Formula & Case & Method & Remark & Result \\
\hline
free-standing Hf$_{0.5}$Zr$_{0.5}$O$_2$ slab (parent phase: antipolar orthorhombic Pbca, orientation: (011), cation layers: 3) & indices based on a 10.0 × 5.2 × 5.1 Å unit cell, layered Hf/Zr ordering, bare surfaces & r2SCAN+rVV10 & not checked against measurements; the film left that phase as it relaxed, and what it became depends on the search; the k-mesh can miss a band edge & ionization energy of the surface with the higher vacuum level 7.02 eV; depth of the valence band maximum below the lower of the two surface vacuum levels 6.39 eV; electron affinity of the surface with the higher vacuum level 3.15 eV; lower-vacuum-level-side electron affinity 2.52 eV; theoretical energy band gap (counting any surface states) 3.87 eV \\
a free-standing (100) film of 6 cation layers cut from rutile (P42/mnm) TiO2 & 2×2 cell, with 3 HF taken up on each face per 54 Å² cell & r2SCAN+rVV10 & not checked against measurements; sensitive to the arrangement of H; the k-mesh can miss a band edge & E$_{vac}$ − E$_{VBM}$ averaged over both surfaces 7.81 eV; mean electron affinity of the two faces 5.34 eV; theoretical energy band gap (counting any surface states) 2.47 eV \\
freestanding (100)-oriented monoclinic HfO$_2$ (P21/c) thin film with a thickness of 6 cation layers & each surface carrying 1 added HF per 27 Å² & r2SCAN+rVV10 & the same calculation in HSE06 missed its lab check; sensitive to the arrangement of H; the k-mesh can miss a band edge & bulk-referenced ionization potential (average of the two surfaces) 8.31 eV \\
unsupported w-ZnO(10$\bar{1}$0) film (P6_3mc, 6 cation layers) & 2×1 supercell, 5 H$_2$O adsorbed on each surface per 34 Å² cell & r2SCAN+rVV10 & not checked against measurements; some molecules are loosely bound and turn easily; sensitive to the arrangement of H; the k-mesh can miss a band edge & E$_{vac}$ − E$_{VBM}$ averaged over both surfaces 6.37 eV; mean electron affinity of the two faces 4.81 eV; theoretical energy band gap (counting any surface states) 1.55 eV \\
free-standing (001) slab of nonpolar orthorhombic (Pbcn) ZrO$_2$ with 5 cation layers & indices in the a, b, c = 5.0, 5.6, 5.2 Å setting, adsorbate-free & one-shot HSE06 on r2SCAN+rVV10 orbitals and geometries & not checked against measurements; the Pbcn crystal isn't quite a minimum; the k-mesh can miss a band edge & ionization energy of the surface with the higher vacuum level 8.36 eV; depth of the valence band maximum below the lower of the two surface vacuum levels 7.21 eV; electron affinity of the surface with the higher vacuum level 3.37 eV; lower-vacuum-level-side electron affinity 2.21 eV; theoretical energy band gap (counting any surface states) 5.00 eV \\
a free-standing (100) film of 6 cation layers cut from polar orthorhombic (Pca21) Hf0.5Zr0.5O2 & polar axis c, Hf and Zr in alternate planes, 1×2 cell, bare, doped with 1 La for Hf and 1 interstitial H per 51 Å² cell, dopants in the middle layers & r2SCAN+rVV10 & not checked against measurements; the k-mesh can miss a band edge & ionisation energy (face with the higher vacuum level before doping) 7.53 eV; ionisation energy (face with the lower vacuum level before doping) 7.52 eV; electron affinity (face with the higher vacuum level before doping) 3.49 eV; electron affinity (face with the lower vacuum level before doping) 3.48 eV; theoretical energy band gap (counting any surface states) 4.04 eV \\
a free-standing (-201) film of 10 cation layers cut from β (C2/m) Ga2O3 & indexed on a 12.2 × 3.0 × 5.8 Å cell, bare & one-shot HSE06 on r2SCAN+rVV10 orbitals and geometries & this method missed its lab check; the k-mesh can miss a band edge & bulk-referenced ionization potential (average of the two surfaces) 9.21 eV \\